BaO8Ru2 (C2/m, #12) / r²SCAN / bulk modulus K: 31 GPa
Be3CoS4 (I-42m, #121), temperature: 300 / Boltzmann equation in r2SCAN (remark: without scattering by spins) / average κL at 300 K (BTE, r2SCAN): 41.96 W/m-K / lattice thermal conductivity along the least conductive direction at 300 K (r2SCAN): 34.3 W/m-K / lattice thermal conductivity anisotropy ratio κ_max/κ_min at 300 K (BTE, r2SCAN): 1.33
perovskite CuSeO3 (Pnma) / r2SCAN+U (remark: without scattering by spins) / κph,a (300 K, r2SCAN+U BTE): 4.60 W/m-K / r2SCAN+U phonon thermal conductivity in the b direction at 300 K from the Boltzmann transport equation: 6.11 W/m-K / κph ∥ c (300 K, BTE, r2SCAN with Hubbard U): 4.11 W/m-K / lattice thermal conductivity along the most conductive direction at 300 K (BTE, r2SCAN+U): 6.11 W/m-K / orientation-averaged κph at 300 K with all elements monoisotopic (Boltzmann transport, r2SCAN with a Hubbard U correction): 5.01 W/m-K
CsGaSnTe4 (P4/n, #85), temperature: 300 / r2SCAN+rVV10 / r2SCAN BTE lattice thermal conductivity along c at 300 K: 1.09 W/m-K